DFT results

crystal & space group & case & functional & average volume per atom [Å^3/atom] \\
\hline
HgMg4Se2Te3 & R3m & - & MACE-MPA-0+D3(BJ) (machine-learned potential) & 30.7 \\
LaCoAs & No. 109 & - & HSE06 hybrid DFT & 20.1 \\
silicon tetrahydride & No. 217 & - & vdW-DF-cx & 14.7 \\
NbRu4Al3 & I4/mmm & - & PET-MAD-S 1.6 (machine-learned potential) & 14.0 \\
HfSn$_4$Se$_{10}$ & No. 164 & biaxially strained by -1.5% in the (0001) plane & rev-vdW-DF2 & 25.6 \\
Ni$_4$N$_3$ & No. 139 & - & DFT (PBEsol) & 8.5 \\
Pb3STeSe & C2/m & -1.2% equibiaxial strain in (100) & r2SCAN+rVV10 & 29.3 \\
Hf$_5$Mn$_4$Cu & No. 123 & -1.2% [110] uniaxial strain & MACE-MPA-0 (machine-learned potential) & 16.1 \\
MgPd5Al2 & I4/mmm & - & GAM & 15.5 \\
Mo$_{15}$Sn$_2$Se$_{19}$ & No. 167 & biaxially strained by -2% in the (0001) plane & GFN1-xTB (tight binding) & 22.0 \\
Cs$_2$NaP & No. 194 & - & DFT (PBEsol) & 37.9 \\
AuRuNiSi$_3$ & No. 6 & - & DFT (PBEsol) & 13.5 \\